Calculations on rhombohedral CdSnO3 (R32) (on the lattice of ZnSnO3) with PBEsol yield a hole effective mass m_h* harmonically averaged over directions of 1.275 mₑ. With TASK, we obtain for tetragonal Ca3GeSe4 (P4/mmm) a hole effective mass m_h* harmonically averaged over directions of 0.159 mₑ. Calculations on orthorhombic C6H6O7 (P212121) (at 0.5 GPa) with rVV10 (remark: doubtful) yield a hole effective mass m_h* harmonically averaged over directions of 8.188 mₑ. Calculations on BeCdHgSe3 (P3m1) with MVS yield a hole effective mass m_h* harmonically averaged over directions of 0.382 mₑ. Calculations on orthorhombic Na2SnS2Te (Imm2) with PBEsol (remark: doubtful) yield a hole effective mass m_h* harmonically averaged over directions of 0.778 mₑ. With PBEsol, we obtain for monoclinic MgZn2InGaO6 (Pm) (+1% biaxial strain in the (001) plane) a hole effective mass m_h* harmonically averaged over directions of 0.839 mₑ, a strain energy E_s of 1.994 meV atom⁻¹ and a half-trace of the in-plane stress tensor (compression negative) of 2.815 GPa. Calculations on monoclinic Cs2HgSe2 (C2/m) with r2SCAN (remark: doubtful) yield a hole effective mass m_h* harmonically averaged over directions of 0.919 mₑ. Calculations on tetragonal MgSn5O6 (P4mm) (at 3 GPa) with rev-vdW-DF2 (remark: doubtful: the gap is so narrow that the bands may be inverted) yield a hole effective mass m_h* harmonically averaged over directions of 1.727 mₑ.